crystal; symmetry; case; method; VBM depth below vacuum [eV]
PtRbCsC₂ (11-20) surface; P3m1; slab thickness = 11.0 Å; rev-vdW-DF2; 2.16